Calculated properties

europium(II) phosphate (space group R-3m) by r2SCAN+rVV10 -> magnetic moment 1.62 μB per atom
Li6SrON2 (space group P-3m1) by DFT (r2SCAN) -> magnetic moment 0.00 μB per atom
CaBi3 (space group Pmma) by DFT (r2SCAN) -> magnetic moment 0.00 μB per atom
Ni6Ge2P (space group P-62m) by DFT (r2SCAN) -> magnetic moment 0.00 μB per atom
Hf6Ni8Be15 (space group Fm-3m) by DFT (r2SCAN) -> magnetic moment 0.00 μB per atom
ZnSb2O6 (space group P-31m) by hybrid DFT (HSE06) -> magnetic moment 0.00 μB per atom
CaS2 (space group P63/mmc) by HSE06+D3 -> magnetic moment 0.00 μB per atom
CsV2Se2F (space group P4/mmm) by DFT (r2SCAN) -> magnetic moment 0.00 μB per atom